compound	case	functional	min. C-Mo interatomic distance, d$_{min}$ [angstrom]	Bader charge q$_B$ of the C impurity [e]	Voronoi atomic volume at the carbon solute [Å^3]
asymmetric coincidence-site-lattice GB in bcc Mo, Σ = 75, 52.2°, (3 $\bar{4}$ 0)/(2 $\bar{1}$1 10), with C interstitial	MLIP stability rank 57/140 (rank 1 most stable), solute coverage 0.67 atoms/nm²	r²SCAN	1.99	-1.53	9.9